First-principles data

According to HSE06 ΔSCF on r²SCAN+rVV10 geometries, a surface Hf atom (bonded to 6 O, and to Cl of the adsorbate; 1.5 Å below the adsorbate-free surface's top heavy atom) beside intact adsorbed GeCl4 on hydroxyl-covered monoclinic HfO₂(-111) with OH densities of 2.3 nm⁻² (terminal) and 2.3 nm⁻² (bridging) (coverage 0.76 per nm²) (remark: its lab check passed, but had no case like this; at best metastable, as a reacted form is lower; less sure for a transition metal in a compound) has a XPS chemical shift of Hf 4f7/2 from the substrate component of 0.33 eV.